InGaZnO4 in the amorphous phase, Ga atom (neighbours O at 1.82, 1.87 and 1.91 Å; H at 1.57 Å; nearest metal In at 2.91 Å; 1.57 Å from the defect) at interstitial H (charge -1; as H on metal; nearest metals Ga at 1.6 Å, In at 2.1 Å, In at 2.7 Å, Zn at 3.3 Å and In at 3.4 Å)
functional: r2SCAN ΔSCF
remark: not checked against measurements; a learned potential made the glass; usually not the lowest form at this charge; without the cell's charged background, about 0.2 eV higher per unit of positive charge
XPS chemical shift ΔEb of the Ga 2p level relative to its mean in the defect-free film: -0.35 eV

beta-Ga2O3 [C2/m, #12], niobium substitutional on gallium, charge +2, on the Ga site with 6 O at 1.94 to 2.07 Å, atom: Ga with 6 O at 1.91 to 2.16 Å, 3.1 Å from the defect
functional: HSE06 ΔSCF on r2SCAN geometries
remark: such values missed their lab check, which had only other elements
Ga 2p binding energy shift with respect to the corresponding site in the pristine bulk: 0.97 eV
Ga 2p core-level binding energy shift relative to the average over Ga sites in the perfect crystal: 0.93 eV